Calculated properties

With HSE06, we obtain for tetragonal Sc3TiPt2 (No. 123) a ΔEf of -0.9 eV/atom.